## Ag2MgSnSe4 in No. 121
DFT (r2SCAN) results
formation energy E_f of the most favorable swap defect between two different elements: 0.15 eV

## Bi2Ir2O7 pyrochlore
DFT (r2SCAN) results
formation energy E_f of the most favorable swap defect between two different elements: 2.70 eV

## Cu2MgGeSe4 in No. 31
hybrid DFT (HSE06) results
formation energy E_f of the most favorable swap defect between two different elements: 0.24 eV

## Sr2Bi2Te5 in P-3m1
r2SCAN+rVV10 results
formation energy E_f of the most favorable swap defect between two different elements: 0.41 eV

## Ti12Ga8N3 in No. 155, elements: metals
DFT (r2SCAN) results
formation energy E_f of the most favorable swap defect between two different elements: 1.66 eV

## Li2ZrN2 in No. 164, elements: metals
DFT-LDA results
formation energy E_f of the most favorable swap defect between two different elements: 2.99 eV

## chalcopyrite ZnSnP2 in I-42d
r2SCAN+rVV10 results
formation energy E_f of the most favorable swap defect between two different elements: 0.81 eV

## ZrSbSe in No. 12, elements: metals
r2SCAN+rVV10 results
formation energy E_f of the most favorable swap defect between two different elements: 3.78 eV